Compound, Functional, Base-10 logarithm of the forward reaction rate constant in s⁻¹ at 200 °C, Base-10 logarithm of the forward reaction rate constant in s⁻¹ at 300 °C, Base-10 logarithm of the forward reaction rate constant in s⁻¹ at 400 °C, "log10 of the reverse rate coefficient in s⁻¹ per surface site at 300 °C, for unit coverages of the reacting species", Base-10 logarithm of the reactive sticking coefficient at 300 °C
bond scission of adsorbed CH3I that gives CH3* and I* on molybdenum (111), harmonic transition-state theory on RPBE//rev-vdW-DF2, 10.2, 10.6, 10.8, -6.4, -0.9